DFT results

Q: What does r²SCAN+rVV10 give for HfTiS4 in P2/m (at 300 K)?
A: The κ<sub>L</sub> along a is 3.0 W m-1 K-1, the lattice contribution to the b-axis thermal conductivity is 5.3 W m-1 K-1 and the lattice thermal conductivity κ<sub>l</sub> in the c direction is 1.5 W m-1 K-1.

Task: estimate the r²SCAN+rVV10 result for Mn<sub>2</sub>HfTe<sub>4</sub> in C2/m, No. 12 (at 300 K).
Answer: κ<sub>L</sub> 1.5 W m-1 K-1, isotopically pure lattice thermal conductivity 1.5 W m-1 K-1, κ<sub>L</sub> at 100 nm grain size 1.2 W m-1 K-1, phonon thermal diffusivity 1.0 mm²/s, ρc_v 1.50 MJ/(m³ K) and heat-capacity-weighted anharmonic phonon linewidth as a percentage of frequency 2.8

Task: estimate the DFT-r2SCAN result for CaNbSi<sub>2</sub>O<sub>7</sub> in C2, No. 5 (at 600 K).
Answer: κ<sub>L</sub> 2.4 W m-1 K-1, isotopically pure lattice thermal conductivity 2.4 W m-1 K-1, κ<sub>L</sub> at 100 nm grain size 2.1 W m-1 K-1, phonon thermal diffusivity 0.78 mm²/s, ρc_v 3.01 MJ/(m³ K) and heat-capacity-weighted anharmonic phonon linewidth as a percentage of frequency 5.0

Q: What does r²SCAN+U give for Mn2CrSbO6 in P21/c (at 600 K)?
A: The κ<sub>L</sub> is 2.3 W m-1 K-1, the isotopically pure lattice thermal conductivity is 2.3 W m-1 K-1, the κ<sub>L</sub> at 100 nm grain size is 2.0 W m-1 K-1, the phonon thermal diffusivity is 0.65 mm²/s, the ρc_v is 3.61 MJ/(m³ K) and the heat-capacity-weighted anharmonic phonon linewidth as a percentage of frequency is 6.9.

Task: estimate the DFT-r2SCAN result for BiMgO<sub>3</sub> in R3, No. 146 (at 300 K).
Answer: κ<sub>L</sub> 3.5 W m-1 K-1, isotopically pure lattice thermal conductivity 3.5 W m-1 K-1, κ<sub>L</sub> at 100 nm grain size 2.3 W m-1 K-1, phonon thermal diffusivity 1.3 mm²/s, ρc_v 2.66 MJ/(m³ K) and heat-capacity-weighted anharmonic phonon linewidth as a percentage of frequency 3.1

Q: What does DFT-r2SCAN give for Ho<sub>3</sub>CuSiS<sub>7</sub> in P6<sub>3</sub>, No. 173 (at 600 K)?
A: The κ<sub>L</sub> is 1.1 W m-1 K-1, the isotopically pure lattice thermal conductivity is 1.1 W m-1 K-1, the κ<sub>L</sub> at 100 nm grain size is 0.90 W m-1 K-1, the phonon thermal diffusivity is 0.53 mm²/s, the ρc_v is 2.03 MJ/(m³ K) and the heat-capacity-weighted anharmonic phonon linewidth as a percentage of frequency is 4.0.

Task: estimate the DFT-r2SCAN result for Ti<sub>3</sub>O in P-31c, No. 163 (at 600 K) (remark: metallic, and in good metals electrons carry most of the heat; by PBEsol, their part is 5.8 W/(m K) at 300 K; the lattice part leaves out scattering by electrons, so may be too high).
Answer: κ<sub>L</sub> along a 7.5 W m-1 K-1, lattice contribution to the b-axis thermal conductivity 7.5 W m-1 K-1 and lattice thermal conductivity κ<sub>l</sub> in the c direction 10 W m-1 K-1

Q: What does DFT-r2SCAN give for K<sub>2</sub>Zr(IO<sub>3</sub>)<sub>6</sub> in R-3, No. 148 (at 600 K)?
A: The κ<sub>L</sub> along a is 0.93 W m-1 K-1, the lattice contribution to the b-axis thermal conductivity is 0.93 W m-1 K-1 and the lattice thermal conductivity κ<sub>l</sub> in the c direction is 0.89 W m-1 K-1.

Task: estimate the r²SCAN+rVV10 result for CuZn2AlTe4 in I-42m (at 600 K).
Answer: κ<sub>L</sub> 5.4 W m-1 K-1, isotopically pure lattice thermal conductivity 5.5 W m-1 K-1, κ<sub>L</sub> at 100 nm grain size 2.8 W m-1 K-1, phonon thermal diffusivity 3.6 mm²/s, ρc_v 1.48 MJ/(m³ K) and heat-capacity-weighted anharmonic phonon linewidth as a percentage of frequency 3.0

Task: estimate the r²SCAN+rVV10 result for Ba5P2O2 in Ima2 (at 300 K).
Answer: κ<sub>L</sub> along a 0.53 W m-1 K-1, lattice contribution to the b-axis thermal conductivity 0.90 W m-1 K-1 and lattice thermal conductivity κ<sub>l</sub> in the c direction 0.87 W m-1 K-1

Task: estimate the r²SCAN+U result for Ca<sub>2</sub>Mn(PO<sub>4</sub>)<sub>2</sub>·2H<sub>2</sub>O in P-1, No. 2 (at 600 K).
Answer: κ<sub>L</sub> 2.1 W m-1 K-1, isotopically pure lattice thermal conductivity 2.1 W m-1 K-1, κ<sub>L</sub> at 100 nm grain size 2.0 W m-1 K-1, phonon thermal diffusivity 0.65 mm²/s, ρc_v 3.23 MJ/(m³ K) and heat-capacity-weighted anharmonic phonon linewidth as a percentage of frequency 7.9

Task: estimate the DFT-r2SCAN result for Cu2FeGeS4 in I-42m (at 600 K).
Answer: κ<sub>L</sub> 4.1 W m-1 K-1, isotopically pure lattice thermal conductivity 4.1 W m-1 K-1, κ<sub>L</sub> at 100 nm grain size 2.4 W m-1 K-1, phonon thermal diffusivity 1.9 mm²/s, ρc_v 2.19 MJ/(m³ K) and heat-capacity-weighted anharmonic phonon linewidth as a percentage of frequency 5.3

Q: What does DFT-r2SCAN give for Cu<sub>2</sub>MgO<sub>4</sub> in I4<sub>1</sub>/a, No. 88 (at 600 K)?
A: The κ<sub>L</sub> is 3.1 W m-1 K-1, the isotopically pure lattice thermal conductivity is 3.1 W m-1 K-1, the κ<sub>L</sub> at 100 nm grain size is 2.7 W m-1 K-1, the phonon thermal diffusivity is 0.78 mm²/s, the ρc_v is 3.97 MJ/(m³ K) and the heat-capacity-weighted anharmonic phonon linewidth as a percentage of frequency is 5.2.

Q: What does DFT-r2SCAN give for La<sub>3</sub>ScS<sub>6</sub> in Pnnm, No. 58 (at 600 K)?
A: The κ<sub>L</sub> is 1.1 W m-1 K-1, the isotopically pure lattice thermal conductivity is 1.1 W m-1 K-1, the κ<sub>L</sub> at 100 nm grain size is 1.0 W m-1 K-1, the phonon thermal diffusivity is 0.67 mm²/s, the ρc_v is 1.71 MJ/(m³ K) and the heat-capacity-weighted anharmonic phonon linewidth as a percentage of frequency is 4.6.

Task: estimate the r²SCAN+rVV10 result for NbAgCs2Se4 in Fddd (at 300 kelvin).
Answer: κ<sub>L</sub> 0.48 W m-1 K-1, isotopically pure lattice thermal conductivity 0.48 W m-1 K-1, κ<sub>L</sub> at 100 nm grain size 0.41 W m-1 K-1, phonon thermal diffusivity 0.42 mm²/s, ρc_v 1.15 MJ/(m³ K) and heat-capacity-weighted anharmonic phonon linewidth as a percentage of frequency 4.8

Task: estimate the r²SCAN+U result for PdF2-type cobalt difluoride (at 300 K).
Answer: κ<sub>L</sub> 5.7 W m-1 K-1, isotopically pure lattice thermal conductivity 5.7 W m-1 K-1, κ<sub>L</sub> at 100 nm grain size 4.5 W m-1 K-1, phonon thermal diffusivity 1.7 mm²/s, ρc_v 3.30 MJ/(m³ K) and heat-capacity-weighted anharmonic phonon linewidth as a percentage of frequency 3.0